Calculated properties

transition-state theory on r²SCAN+rVV10 run on clean Si(001)-(2×1) apart from the reaction site, reaction GaCl2* → GaCl* + Cl* (decomposition of an adsorbed fragment; the group's Cl moves to a surface Si atom that is three or more bonds from its site, and its Ga atom bonds to a surface Si atom that is two bonds from its site) at the two atoms of one dimer (Si-GaCl2 and Si-Cl), 2.36 nm² supercell (remark: this method missed its lab check on barriers; a lower path may exist; a state with two lone dangling bonds may have a lower, spin-polarized form; the reference surface isn't in its lowest form) finished: log10 of the rate constant of crossing the barrier in s⁻¹ (from an intermediate, 400 °C) = 12.1, log10 of the rate constant of crossing the barrier in s⁻¹ (from an intermediate, 600 °C) = 12.2, log10 of the rate constant of crossing the barrier in s⁻¹ (from an intermediate, 800 °C) = 12.2, log10 of the rate constant of crossing the barrier in s⁻¹ (from an intermediate, 1000 °C) = 12.3
transition-state theory on ωB97M-V//r²SCAN+rVV10 with a CCSD(T) cluster correction run on H-covered Si₀.₅Ge₀.₅(001), 2×1 reconstructed, reaction H* + H* → H2(g) (recombinative desorption) at the two atoms of one dimer (Si-H and Si-H), 2.46 nm² supercell (remark: r2SCAN+rVV10 missed its lab check on barriers; one random arrangement of the alloy) finished: log10 of the rate constant of crossing the barrier in s⁻¹ (400 °C) = -7.9, log10 of the rate constant of crossing the barrier in s⁻¹ (600 °C) = -3.0, log10 of the rate constant of crossing the barrier in s⁻¹ (800 °C) = 0.1, log10 of the rate constant of crossing the barrier in s⁻¹ (1000 °C) = 2.2
transition-state theory on rev-vdW-DF2//r²SCAN+rVV10 run on NH₂/NH-terminated β-Si₃N₄(0001) (6.0 NH₂/nm², 6.0 NH/nm²), etch step (*N)2(*NH)TiF + HF(g) + H2O(g) → (*N)2TiF2···*NH2 + H2O(g) (HF adding across the Ti-N back bond (to *NH), with H2O as the proton's relay; Ti in place of the reacting Si atom), cell area 1.50 nm² (remark: r2SCAN+rVV10 missed its lab check on barriers; a lower path may exist) finished: log10 of the rate constant of crossing the barrier in s⁻¹ (from the adsorbed state, 25 °C) = -0.3, log10 of the rate constant of crossing the barrier in s⁻¹ (from the adsorbed state, 250 °C) = 5.1, log10 of the rate constant of crossing the barrier in s⁻¹ (from the adsorbed state, 600 °C) = 8.1
transition-state theory on r²SCAN+rVV10 run on Ti(0001) with 0.8×10¹⁴ Cl/cm² on its terrace, etch step *Ti + *Cl → TiCl(g) (the Ti is an adatom, and takes Cl from the terrace), 1.19 nm² supercell (remark: not checked against measurements; r2SCAN+rVV10's magnetism here may be an artefact; the products lie above the transition state; the saddle may be that of another motion) finished: log10 of the rate constant of crossing the barrier in s⁻¹ (25 °C) = 8.7, log10 of the rate constant of crossing the barrier in s⁻¹ (250 °C) = 10.3, log10 of the rate constant of crossing the barrier in s⁻¹ (600 °C) = 11.2
transition-state theory on rev-vdW-DF2//r²SCAN+rVV10 run on otherwise clean mixed-dimer InP(001)-(2×4) surface, reaction C2H5* + H* → C2H6(g) (recombinative desorption) at the two atoms of one dimer (In-C2H5 and P-H), 2.77 nm² supercell (remark: r2SCAN+rVV10 missed its lab check on barriers; a higher saddle may lie on the way; the surface rearranged as it relaxed) finished: log10 of the rate constant of crossing the barrier in s⁻¹ (400 °C) = 2.1, log10 of the rate constant of crossing the barrier in s⁻¹ (550 °C) = 4.0, log10 of the rate constant of crossing the barrier in s⁻¹ (700 °C) = 5.4
transition-state theory on ωB97M-V//r²SCAN+rVV10 run on hydrogen-terminated 4H-SiC (0001̄) with bilayer-height steps, reaction SiH2(g) + H* → SiH3* (insertion in a surface bond) at a surface Si atom at a step's edge, 2.62 nm² supercell (remark: not checked against measurements) finished: log10 of the rate constant of crossing the barrier in s⁻¹ (from the adsorbed state, 1100 °C) = 11.4, log10 of the rate constant of crossing the barrier in s⁻¹ (from the adsorbed state, 1350 °C) = 11.6, log10 of the rate constant of crossing the barrier in s⁻¹ (from the adsorbed state, 1600 °C) = 11.8
transition-state theory on rev-vdW-DF2//r²SCAN+rVV10 run on (101) surface of α-cristobalite SiO₂ with 4.9 F/nm², ligand transfer F* + Si(CH3)4 → CH3* + SiF(CH3)3, which hands CH3 to a top Si atom (originally bonded to 3 O and 1 F), 1.63 nm² supercell (remark: r2SCAN+rVV10 missed its lab check on barriers) finished: log10 of the rate constant of crossing the barrier in s⁻¹ (from the adsorbed state, 150 °C) = -17.0, log10 of the rate constant of crossing the barrier in s⁻¹ (from the adsorbed state, 250 °C) = -11.5, log10 of the rate constant of crossing the barrier in s⁻¹ (from the adsorbed state, 350 °C) = -7.8
transition-state theory on RPBE//r²SCAN+rVV10 run on otherwise clean GaN(10-10), reaction CH3* → CH2* + H* (decomposition of an adsorbed fragment; the group's H moves to a surface N atom that is three or more bonds from its site, and its C atom bonds to a surface Ga atom that is two bonds from its site) at two bonded surface atoms (Ga-CH3 and N-H), 1.32 nm² cell (remark: r2SCAN+rVV10 missed its lab check on barriers) finished: log10 of the rate constant of crossing the barrier in s⁻¹ (700 °C) = 0.8, log10 of the rate constant of crossing the barrier in s⁻¹ (900 °C) = 2.8, log10 of the rate constant of crossing the barrier in s⁻¹ (1100 °C) = 4.2
transition-state theory on HSE06-D3(BJ)//r²SCAN+rVV10 run on otherwise H-terminated Ge(110), reaction BH3(g) → BH2* + H* (dissociative adsorption) at two bonded surface atoms (bare Ge and bare Ge), 1.36 nm² supercell (remark: r2SCAN+rVV10 missed its lab check on barriers) finished: log10 of the rate constant of crossing the barrier in s⁻¹ (from the start of the path, 300 °C) = 10.2, log10 of the rate constant of crossing the barrier in s⁻¹ (from the start of the path, 400 °C) = 10.5, log10 of the rate constant of crossing the barrier in s⁻¹ (from the start of the path, 500 °C) = 10.7
transition-state theory on RPBE//r²SCAN+rVV10 run on Re(0001) with 3.8×10¹⁴ Br/cm² on its terrace, etch step *ReBr + *Br → ReBr2(g) (the Re is an adatom, and takes Br from the terrace), 1.05 nm² supercell (remark: not checked against measurements; a higher saddle may lie on the way; the products lie above the transition state) finished: log10 of the rate constant of crossing the barrier in s⁻¹ (25 °C) = 6.0, log10 of the rate constant of crossing the barrier in s⁻¹ (250 °C) = 8.8, log10 of the rate constant of crossing the barrier in s⁻¹ (600 °C) = 10.3
transition-state theory on r²SCAN+rVV10 run on amorphous Si₂N₂O surface bearing 1.7 NH₂ groups, 3.4 OH groups and 3.4 NH groups per square nanometer, etch step (*NH)2(*O)Si(OH) + HCl(g) → (*NH)(*O)SiCl(OH) + *NH2 (HCl breaking the Si-N back bond), 1.18 nm² slab cell, reaction at the Si with starting bonds of 1.62 and 1.66 Å to O and 1.70 and 1.73 Å to N, of which the 1.73 Å one is cleaved (remark: this method missed its lab check on barriers; a higher saddle may lie on the way; a proton is already shared or passed in the adsorbed state; its edge-sharing tetrahedra may be unusually reactive; one patch of a glass that a learned potential made; one site of one small amorphous model; the saddle covers only a later part of the step; the surface is metastable, as it has a lower form) finished: log10 of the rate constant of crossing the barrier in s⁻¹ (from the adsorbed state, 25 °C) = -3.8, log10 of the rate constant of crossing the barrier in s⁻¹ (from the adsorbed state, 250 °C) = 3.2, log10 of the rate constant of crossing the barrier in s⁻¹ (from the adsorbed state, 600 °C) = 7.0
transition-state theory on rev-vdW-DF2//r²SCAN+rVV10 run on Si(001)-(2×1) with spectator H adatoms and a single As atom in the closest equivalent top-layer site without a direct bond to the reaction site, reaction Cl* + H* → HCl(g) (recombinative desorption) at neighbouring atoms of two dimers in one row (Si-Cl and Si-H), hydrogen-free arsenic atom, 2.36 nm² lateral cell (remark: r2SCAN+rVV10 missed its lab check on barriers; the products lie above the transition state) finished: log10 of the rate constant of crossing the barrier in s⁻¹ (400 °C) = -6.3, log10 of the rate constant of crossing the barrier in s⁻¹ (600 °C) = -1.6, log10 of the rate constant of crossing the barrier in s⁻¹ (800 °C) = 1.3, log10 of the rate constant of crossing the barrier in s⁻¹ (1000 °C) = 3.3
transition-state theory on r²SCAN+rVV10 run on hydroxylated wurtzite ZnO(10-10), with 3.0 terminal OH, 3.0 bridging OH and 3.0 H2O per nm², reaction O-H* + ZrCl4 → O-ZrCl3* + HCl (first ligand exchange), 1.34 nm² cell (remark: this method missed its lab check on barriers; other bonds change too; the saddle may be that of another motion) finished: log10 of the rate constant of crossing the barrier in s⁻¹ (from the adsorbed state, 100 °C) = -4.0, log10 of the rate constant of crossing the barrier in s⁻¹ (from the adsorbed state, 200 °C) = -0.7, log10 of the rate constant of crossing the barrier in s⁻¹ (from the adsorbed state, 300 °C) = 1.5, log10 of the rate constant of crossing the barrier in s⁻¹ (from the adsorbed state, 400 °C) = 3.0
transition-state theory on rev-vdW-DF2//r²SCAN+rVV10 run on hydroxylated hexagonal La₂O₃(0001) at a coverage of 10.0 OH per nm², reaction O-HfCl3* + H2O → O-HfCl2(OH)* + HCl (co-reactant's ligand exchange; following O-H* + HfCl4 → O-HfCl3* + HCl; the grafted Hf is bonded to one O and two OH of the surface), 1.20 nm² supercell (remark: r2SCAN+rVV10 missed its lab check on barriers; a higher saddle may lie on the way; a lower path may exist; the barrier may be largely the molecule's release from another site) finished: log10 of the rate constant of crossing the barrier in s⁻¹ (from the adsorbed state, 400 °C) = 1.0
transition-state theory on r²SCAN+rVV10 run on otherwise bare Si₀.₇₅Ge₀.₂₅(001)-2×1 surface, biaxially strained by −1.0% to match the in-plane lattice of Si, reaction H* + H* → H2(g) (recombinative desorption) at neighbouring atoms of two dimers in one row (Ge-H and Ge-H), 2.36 nm² supercell (remark: this method missed its lab check on barriers; one random arrangement of the alloy) finished: log10 of the rate constant of crossing the barrier in s⁻¹ (400 °C) = 3.1, log10 of the rate constant of crossing the barrier in s⁻¹ (600 °C) = 5.5, log10 of the rate constant of crossing the barrier in s⁻¹ (800 °C) = 6.9, log10 of the rate constant of crossing the barrier in s⁻¹ (1000 °C) = 8.0
transition-state theory on r²SCAN+rVV10 run on amorphous HfOF₂, ligand transfer F* + Hhfac → hfac* + HF, which hands hfac to a top Hf atom (originally bonded to 6 F), 1.39 nm² supercell (remark: this method missed its lab check on barriers; a higher saddle may lie on the way; one site of one small amorphous model; the barrier may be largely the molecule's release from another site; the products lie above the transition state) finished: log10 of the rate constant of crossing the barrier in s⁻¹ (from the adsorbed state, 150 °C) = -3.1, log10 of the rate constant of crossing the barrier in s⁻¹ (from the adsorbed state, 250 °C) = -0.1, log10 of the rate constant of crossing the barrier in s⁻¹ (from the adsorbed state, 350 °C) = 1.9
transition-state theory on r²SCAN+rVV10 run on clean molybdenum (110) surface, reaction OMe* + H* → MeOH (ligand's removal by adsorbed hydrogen; following MeOH → OMe* + H*), 1.12 nm² supercell (remark: not checked against measurements; the products lie above the transition state) finished: log10 of the rate constant of crossing the barrier in s⁻¹ (100 °C) = -12.4, log10 of the rate constant of crossing the barrier in s⁻¹ (200 °C) = -6.9, log10 of the rate constant of crossing the barrier in s⁻¹ (300 °C) = -3.3, log10 of the rate constant of crossing the barrier in s⁻¹ (400 °C) = -0.8
transition-state theory on HSE06-D3(BJ)//r²SCAN+rVV10 run on otherwise H-covered GaN(0001), with one Sc atom in the nearest like top site that isn't bonded to the site, reaction NH2* + H* → NH3(g) (recombinative desorption) at two neighbouring top atoms (Ga-NH2 and Ga-H), H on three top atoms in four, 1.05 nm² cell (remark: r2SCAN+rVV10 missed its lab check on barriers; the products lie above the transition state; the surface rearranged as it relaxed) finished: log10 of the rate constant of crossing the barrier in s⁻¹ (700 °C) = 1.4, log10 of the rate constant of crossing the barrier in s⁻¹ (900 °C) = 3.5, log10 of the rate constant of crossing the barrier in s⁻¹ (1100 °C) = 5.0
transition-state theory on HSE06-D3(BJ)//r²SCAN+rVV10 run on hydroxylated (001) surface of anatase TiO₂, bearing 4.7 terminal OH groups per square nanometre, reaction O-H* + O-TiCl3* → (O)2TiCl2* + HCl (later ligand exchange; following O-H* + TiCl4 → O-TiCl3* + HCl; the grafted Ti is bonded to one O and one OH of the surface), 1.28 nm² supercell (remark: r2SCAN+rVV10 missed its lab check on barriers) finished: log10 of the rate constant of crossing the barrier in s⁻¹ (100 °C) = 8.4, log10 of the rate constant of crossing the barrier in s⁻¹ (200 °C) = 9.4, log10 of the rate constant of crossing the barrier in s⁻¹ (300 °C) = 10.0, log10 of the rate constant of crossing the barrier in s⁻¹ (400 °C) = 10.4
transition-state theory on RPBE//r²SCAN+rVV10 run on clean ZrN(100) slab, etch step *NH + HCl(g) → Cl (on 1 Zr) + *NH-H (HCl splitting its H-Cl bond; once the site has reacted with 1 HCl), 1.36 nm² supercell (remark: not checked against measurements; a barrierless path may exist; its electronic state is in doubt) finished: log10 of the rate constant of crossing the barrier in s⁻¹ (from the adsorbed state, 25 °C) = 6.9, log10 of the rate constant of crossing the barrier in s⁻¹ (from the adsorbed state, 250 °C) = 9.6
transition-state theory on r²SCAN+rVV10 run on otherwise bare Si(001)-2×1 with one P atom in the nearest like top site that isn't bonded to the site, reaction H* + H* → H2(g) (recombinative desorption) at neighbouring atoms of two dimers in one row (Si-H and Si-H), 2.36 nm² supercell (remark: this method missed its lab check on barriers; a bare dimer is flat rather than buckled in some state) finished: log10 of the rate constant of crossing the barrier in s⁻¹ (400 °C) = -2.8, log10 of the rate constant of crossing the barrier in s⁻¹ (600 °C) = 1.1, log10 of the rate constant of crossing the barrier in s⁻¹ (800 °C) = 3.5, log10 of the rate constant of crossing the barrier in s⁻¹ (1000 °C) = 5.2
transition-state theory on ωB97M-V//r²SCAN+rVV10 run on hydroxylated m-HfO₂(1̄11), OH_t = 2.3 nm⁻² and OH_br = 2.3 nm⁻² (t = terminal, br = bridging), reaction OH* + EtSH → SEt* + H2O (surface group's replacement), 1.31 nm² supercell (remark: not checked against measurements; the barrier may be largely the molecule's release from another site; the products lie above the transition state) finished: log10 of the rate constant of crossing the barrier in s⁻¹ (from the adsorbed state, 100 °C) = 7.8, log10 of the rate constant of crossing the barrier in s⁻¹ (from the adsorbed state, 200 °C) = 8.9, log10 of the rate constant of crossing the barrier in s⁻¹ (from the adsorbed state, 300 °C) = 9.7, log10 of the rate constant of crossing the barrier in s⁻¹ (from the adsorbed state, 400 °C) = 10.2
transition-state theory on HSE06-D3(BJ)//r²SCAN+rVV10 with a CCSD(T) cluster correction run on H-terminated Si(001)-(2×1), reaction H* + H* → H2(g) (recombinative desorption) at the two atoms of one dimer (Si-H and Sn-H), 2.36 nm² supercell (remark: r2SCAN+rVV10 missed its lab check on barriers; a higher saddle may lie on the way; the surface rearranged as it relaxed) finished: log10 of the rate constant of crossing the barrier in s⁻¹ (400 °C) = -1.6, log10 of the rate constant of crossing the barrier in s⁻¹ (600 °C) = 1.9, log10 of the rate constant of crossing the barrier in s⁻¹ (800 °C) = 4.0, log10 of the rate constant of crossing the barrier in s⁻¹ (1000 °C) = 5.5